According to ωB97M-V//ωB97X-D3(BJ), the gas-phase dissociation PH2(iPr) → PH(iPr) + H (remark: not checked against measurements) has a bond dissociation energy D_0 of 3.46 eV.
According to B3LYP-D4/C-PCM with no outer waters, the [Co(H2O)6]²⁺ complex in water (geometry: octahedral, multiplicity: 4) has a highest ν_harm of 3825 cm-1.
At the ωB97M-V//ωB97X-D3(BJ) level, the gas-phase electron-impact dissociative ionization IrF(CO) + e⁻ → CO⁺ + IrF + 2e⁻ (remark: not checked against measurements; includes a large, rough spin-orbit shift) shows a thermochemical reaction threshold ΔE(0 K) of 16.77 eV.
According to r²SCAN-D4//ωB97X-D3(BJ), the gas-phase dissociative ionization e⁻ + SeH(OMe) → SeH + OCH3⁺ (rearranged) + 2 e⁻ (remark: not checked against measurements) has a thermochemical reaction threshold ΔE(0 K) of 9.40 eV.
According to ωB97M-V//r²SCAN+rVV10, the reaction Co* + 2 Cl* + NH3(g) → Co vacancy + CoCl2(NH3)(g) at a top Co atom (originally bonded to 5 Cl) on CoCl2(10-14) surface (periodic surface cell, 1.49 nm² in area) (remark: not checked against measurements) has an energy of the overall reaction per atom removed of 1.94 eV.
According to r²SCAN, interstitial F in amorphous In-Ga-Zn oxide (In:Ga:Zn = 4:2:3) (mean over sites, Fermi level at the conduction band minimum, against ½F2) (remark: a learned potential made the glass; not checked against measurements) has an energy required to form the defect in charge state -1 of -3.18 eV.
At the ωB97M-V//PBE0-D3(BJ) level, the gas-phase reaction [Pb(NH2)2]2 → 2 Pb(NH2)2 (remark: not checked against measurements) shows a dissociation enthalpy at 298 K of 147.0 kJ/mol, a reaction free energy at 298 K and 1 bar of 89 kJ/mol, a reaction free energy at 500 K and 1 bar of 47 kJ/mol and a reaction free energy at 700 K and 1 bar of 5 kJ/mol.
According to HSE06, a Si vacancy next to an interstitial O atom in diamond cubic Si (space group #227) (charge -1, spin 1/2, about C2v symmetry, nucleus: Si with 4 Si at 2.36 to 2.38 Å, 2.38 Å from the atom with the most spin, mean of 2 alike) has a net spin within the atom's Voronoi cell of 0.047 electrons, a net s-electron spin within the atom's projector augmented-wave sphere of 0.003 electrons, a net p-electron spin within the atom's projector augmented-wave sphere of 0.011 electrons and a Nd↑ − Nd↓ in the atom's PAW sphere of 0.003 electrons.
According to r²SCAN on r²SCAN+rVV10 geometries, intact adsorbed ZrCp(NMe2)3 on amorphous InGaZnO4 with 6.9 OH per nm² (coverage 0.86 per nm²) (remark: one small patch, and a learned potential made the glass; the surface is metastable, as it has a lower form; at best metastable, as a reacted form is lower) has an E_vac(with adsorbate) − E_vac(without adsorbate) of -0.88 eV.
At the r²SCAN+rVV10//PBE0-D3(BJ) level, the gas-phase reaction NO → N + O (remark: not checked against measurements) shows a ΔH_rxn at 298 K of 632.3 kJ/mol.
According to transition-state theory on r²SCAN+rVV10, the reaction N-H* + MoOF4 → N-MoF4(OH)* on AlN(0001) with 0.75 ML NH2 + 0.25 ML NH3 on the surface Al atoms (at a gas pressure of 10 Pa, in a 1.00 nm² simulation cell) (remark: this method missed its lab check on sticking probabilities; a lower path may exist; includes a surface proton's move; other bonds change too; the polar slab has an unscreened field; with estimated vibrations) has a log10 of the prefactor of the reaction from the adsorbed state in s⁻¹ at 250 °C of 14.6 and a log10(k/s⁻¹) from the adsorbed state at 250 °C of 6.6.
According to ωB97X-D3(BJ), gaseous FeF2(CO)3⁻ (doublet, anion of: tricarbonyldifluoroiron) (remark: a ground state's spin is unsure) has a zero-point energy correction of 0.761 eV.